Simulation summary

Compound, Space group, Theory, Result
Mg2C3, C2/m, r2SCAN, percent change of axes for 1 percent of volume (a) 0.27; percent change of axes for 1 percent of volume (b) 0.38; percent change of axes for 1 percent of volume (c) 0.40
La₂Ta₂O₇F₂, "C2/m, No. 12", r2SCAN, percent change of axes for 1 percent of volume (a) 0.52; percent change of axes for 1 percent of volume (b) 0.19; percent change of axes for 1 percent of volume (c) 0.03
BaSrSiSe₄, "P2₁/m, No. 11", r²SCAN+rVV10, percent change of axes for 1 percent of volume (a) 0.44; percent change of axes for 1 percent of volume (b) 0.34; percent change of axes for 1 percent of volume (c) 0.18
Bi₃AlO₆, "Cmc2₁, No. 36", r2SCAN, percent change of axes for 1 percent of volume (a) 0.57; percent change of axes for 1 percent of volume (b) 0.78; percent change of axes for 1 percent of volume (c) -0.35
La₁₀Si₈O₃, "P6/mmm, No. 191", r2SCAN, percent change of axes for 1 percent of volume (a) 0.39; percent change of axes for 1 percent of volume (c) 0.22
ε-tricopper antimonide, -, r2SCAN, percent change of axes for 1 percent of volume (a) 0.01; percent change of axes for 1 percent of volume (b) 0.06; percent change of axes for 1 percent of volume (c) 0.93
Ti₂GeC MAX phase, -, r2SCAN, percent change of axes for 1 percent of volume (a) 0.35; percent change of axes for 1 percent of volume (c) 0.31
LaRuGe, "P4/nmm, No. 129", r2SCAN, percent change of axes for 1 percent of volume (a) 0.18; percent change of axes for 1 percent of volume (c) 0.65
Mo₂BC (molybdenum borocarbide), "Cmcm, No. 63", r2SCAN, percent change of axes for 1 percent of volume (a) 0.34; percent change of axes for 1 percent of volume (b) 0.34; percent change of axes for 1 percent of volume (c) 0.32
Sr₂MgAs₂, "Cmc2₁, No. 36", r²SCAN+rVV10, percent change of axes for 1 percent of volume (a) 0.23; percent change of axes for 1 percent of volume (b) 0.31; percent change of axes for 1 percent of volume (c) 0.45
Ba₃SrTi₄O₁₂, "I4mm, No. 107", r2SCAN, percent change of axes for 1 percent of volume (a) 0.13; percent change of axes for 1 percent of volume (c) 0.75
Ta₈W, "I4/mmm, No. 139", r2SCAN, percent change of axes for 1 percent of volume (a) 0.34; percent change of axes for 1 percent of volume (c) 0.33
Sc₄SiSe₃, "I4/mmm, No. 139", r2SCAN, percent change of axes for 1 percent of volume (a) 0.30; percent change of axes for 1 percent of volume (c) 0.39
α-strontium pyrophosphate, -, r2SCAN, percent change of axes for 1 percent of volume (a) 0.28; percent change of axes for 1 percent of volume (b) 0.38; percent change of axes for 1 percent of volume (c) 0.34
MoGe2, Pnma, r2SCAN, percent change of axes for 1 percent of volume (a) 0.36; percent change of axes for 1 percent of volume (b) 0.36; percent change of axes for 1 percent of volume (c) 0.28
GaAlO₃, "R32, No. 155", r2SCAN, percent change of axes for 1 percent of volume (a) 0.31; percent change of axes for 1 percent of volume (c) 0.37
Ba₄Bi₃O₁₀, "I4/mmm, No. 139", r2SCAN, percent change of axes for 1 percent of volume (a) 0.34; percent change of axes for 1 percent of volume (c) 0.31
Zr₃NiO, "Cmcm, No. 63", r2SCAN, percent change of axes for 1 percent of volume (a) 0.31; percent change of axes for 1 percent of volume (b) 0.35; percent change of axes for 1 percent of volume (c) 0.34
YNiSn, "Pnma, No. 62", r2SCAN, percent change of axes for 1 percent of volume (a) 0.43; percent change of axes for 1 percent of volume (b) 0.32; percent change of axes for 1 percent of volume (c) 0.25
Rb2AgNbSe4, Fddd, r²SCAN+rVV10, percent change of axes for 1 percent of volume (a) 0.13; percent change of axes for 1 percent of volume (b) 0.47; percent change of axes for 1 percent of volume (c) 0.40
MgCd2ZnTe4, I-4, r²SCAN+rVV10, percent change of axes for 1 percent of volume (a) 0.34; percent change of axes for 1 percent of volume (c) 0.32
karrooite (magnesium dititanate), -, r2SCAN, percent change of axes for 1 percent of volume (a) 0.22; percent change of axes for 1 percent of volume (b) 0.33; percent change of axes for 1 percent of volume (c) 0.45
Ho(CH₃ON)₂(HCO₂)₃, "C2, No. 5", r2SCAN, percent change of axes for 1 percent of volume (a) 0.13; percent change of axes for 1 percent of volume (b) 0.60; percent change of axes for 1 percent of volume (c) 0.24
Sc₂Cu₂In, "P4/mbm, No. 127", r2SCAN, percent change of axes for 1 percent of volume (a) 0.28; percent change of axes for 1 percent of volume (c) 0.45